Calculated properties

r2SCAN+DMFT at 600 K with no U on the anions gives Ni₂O₃ in R3̄ (double counting: following, bands: r2scan, kelvin: 600, wavelength: 633) a DMFT reflectance at 633 nm of 39 %, an α_DMFT(λ = 633 nm) of 36.8 per μm, an E(α = 5 μm⁻¹) in DMFT (insulator) of 0.6 eV and an α_sol (200 nm film, DMFT) of 97 %. r2SCAN+DMFT at 600 K with no U on the anions predicts that OV in C2/m (double counting: following, bands: r2scan, kelvin: 600, wavelength: 633) has a DMFT reflectance at 633 nm of 23 %, an α_DMFT(λ = 633 nm) of 8.7 per μm, an E(α = 5 μm⁻¹) in DMFT (insulator) of 1.5 eV and an α_sol (200 nm film, DMFT) of 63 %. r2SCAN+DMFT at 600 K with no U on the anions gives inverse trirutile O₆V₂W (double counting: following, bands: r2scan, kelvin: 600, wavelength: 633) a DMFT reflectance at 633 nm of 19 %, an α_DMFT(λ = 633 nm) of 11.0 per μm, an E(α = 5 μm⁻¹) in DMFT (insulator) of 0.8 eV and a fraction of incident solar energy absorbed by the 200 nm insulating layer in DMFT of 83 %.